Calculations on an In atom (bonded to 6 O at 2.06 to 2.33 Å) in InGaZnO₄ with an amorphous structure (defect-free, melt-quenched sample 8) with r2SCAN (remark: such values missed their lab check, which had only other elements; a learned potential made the glass) yield a C_Q (e²qQ/h) of ¹¹⁵In of -243 MHz and a quadrupole asymmetry parameter η of 0.77.